formula & symmetry & case & functional & remark & surface energy per unit area [J m-2] \\
\hline
iron cobalt boride (Fe$_{2}$CoB$_{2}$) & Cmmm, no. 65 & (111) face & r2SCAN meta-GGA & - & 2.25 \\
TaPt$_{2}$Be intermetallic & P4/mmm, no. 123 & (102) face & r2SCAN meta-GGA & - & 2.20 \\
cubic Laves phase Ir$_{2}$Tm & - & (210) face & r2SCAN meta-GGA & - & 2.29 \\
Zr$_{3}$Ru$_{4}$In intermetallic & R-3m, no. 166 & (11-20) face & r2SCAN meta-GGA & - & 2.17 \\
strontium lanthanum oxide (Sr$_{2}$La$_{2}$O$_{5}$) & Cmcm, no. 63 & (130) face & r2SCAN meta-GGA & - & 0.71 \\
Ga$_{2}$Mg$_{2}$S$_{4}$Se & P3m1, no. 156 & (11-20) face & r2SCAN+rVV10 & - & 0.70 \\
LaNiGa2 & Cmmm & (131) surface, no spin & r2SCAN meta-GGA & - & 1.13 \\
sodium indium telluride (NaInTe$_{2}$) & I4/mcm, no. 140 & (110) face & r2SCAN+rVV10 & - & 0.26 \\
BBaBiS$_{4}$ & C2/m, no. 12 & (001) face & r2SCAN meta-GGA & - & 0.16 \\
yttrium copper antimonide (YCu$_{2}$Sb$_{2}$) & Cmcm, no. 63 & (131) face & r2SCAN meta-GGA & perhaps lowered by a distortion & 0.78 \\
orthorhombic PtSi & Pnma & (210) surface & r2SCAN+rVV10 & - & 1.62 \\
lanthanum copper selenide (LaCuSe$_{2}$) & P2$_{1}$/c, no. 14 & (111) face & r2SCAN meta-GGA & - & 0.49 \\
Co2PrAs2 & I4/mmm & (105)-oriented surface & r2SCAN meta-GGA & - & 0.98 \\
L21 Co$_{2}$FeGa & - & (331) face & r2SCAN meta-GGA & - & 2.45 \\
MgRhSi & Pnma & (102) surface & r2SCAN meta-GGA & - & 1.39 \\
CaBe2Ge2-type As$_{2}$CeNi$_{2}$ & - & (100) face & r2SCAN meta-GGA & - & 1.04 \\